DFT results

Compound  Symmetry  Case  Theory  Result
Al2Hf5N3  R-3m  uniaxial [11-20] strain of +1%, laterally clamped  PBEsol  calculated energy gap 0.00 eV
Ca2Sr2Sb2Se  I4/mmm  in the Sr2Ca2Sb2S lattice  PBEsol  electron effective mass m* 0.23 m0
C22H18N4O6S2  P21/c  -  LDA  hole eff. mass (directional harmonic avg.) 4.808 m0
NiRuMoW  Pmm2  ε_[010] = -0.8%, uniaxial  r²SCAN  a-axis lattice constant 2.763 Å; b-axis length 4.288 Å; c-axis length 4.694 Å; density ρ 13.12 g/cm^3; avg. NN distance rNN 2.642 Å; shortest W nearest-neighbour distance 2.663 Å
indium monosulfide (InS)  Pm-3m  -  PBEsol  DOS near EF (about ±0.2 eV) 0.234 states/eV per atom; mean Fermi velocity ⟨vF⟩ 11.24 10⁵ m/s
SnHf3  P63/mmc  -  PBEsol  a-axis lattice constant 6.190 Å; c-axis length 5.046 Å; density ρ 12.98 g/cm^3; avg. NN distance rNN 3.085 Å
ruthenium tetroxide (RuO4)  C2/c  +2% equibiaxial strain in (001)  CAM-B3LYP  calculated energy gap 6.93 eV
TaPbNO2  P4mm  -  PBEsol  formation energy -1.62 eV atom⁻¹